Compound, System, Method, Remark, "Infrared intensity (per cell, field normal to the surface) [km/mol]"
(101)-oriented alpha-cristobalite SiO2 with 4.9 Q3 Si-OH surface sites per nm², "band of the bend of OH bonded to C and Hf (the lower in wavenumber of 2 such; one mode per cell) at the reacting site after the step O-HfCl3* + glycol → O-HfCl2(OCH2CH2OH)* + HCl (earlier: HfCl4 binds at O-H and loses Cl as HCl), computational cell 1.6 nm² in area", DFT (PBEsol), "not checked against measurements; another conformer than in r2SCAN+rVV10; the product may have lower forms; less sure, as it couples to atoms that were held", 7.3